DFT results

PET-OMAD-S (machine-learned potential) run on tetragonal Li₂MgHgSb₂ (P4̄m2) finished: bulk elastic modulus = 38 GPa
PBEsol run on monoclinic Cu₂HgIn₂S₅ (Cm) finished: bulk elastic modulus = 72 GPa
PET-OMat-S+D3(BJ) (machine-learned potential) run on orthorhombic TiVSn₂O₈ (Immm) finished: bulk elastic modulus = 202 GPa
PBEsol run on orthorhombic ZnPbGeO₄ (Pmc2₁) finished: bulk elastic modulus = 68 GPa
PET-MAD-S 1.6 (machine-learned potential) run on tetragonal ordered Mg₀.₅Cd₀.₅F₂ (I4₁md) finished: bulk elastic modulus = 91 GPa
LDA run on Fe (Fm-3m), at 2.5 GPa (remark: doubtful) finished: bulk elastic modulus = 355 GPa; vs measured: Fe (α (bcc), Im-3m) at ambient pressure: bulk modulus = 167 GPa (300 K)
PBEsol run on cubic Ca₄Au₄BiSb₃ (P4̄3m) finished: bulk elastic modulus = 64 GPa
PBEsol run on MgZn2Hg2Te5 (Imm2) finished: bulk elastic modulus = 44 GPa